Simulation summary

r2SCAN meta-GGA run on Ca2Gd2O5 (No. 12) finished: largest atomic magnetic moment = 6.84 μB, magnetisation μ0M = 0.00 T, lowest energy among non-FM spin configurations, referenced to FM = -4 meV per magnetic atom
PBEsol+DMFT at 600 K, paramagnetic run on V2WO6 (P42/mnm), double counting: following, bands: pbesol, kelvin: 600 finished: paramagnetic bandgap Eg calculated with DMFT = 0.7 eV, largest persistent on-site moment along one axis in the paramagnetic DMFT solution = 1.93 μB, largest single-axis instantaneous local moment from dynamical mean-field theory = 2.16 μB
r2SCAN meta-GGA run on Ti3Ta3Mn6Ge5Si (No. 189) finished: incompressibility = 143 GPa
r2SCAN+rVV10 run on (211)-oriented CdBiAs surface (No. 24) finished: surface formation energy = 0.55 J/m²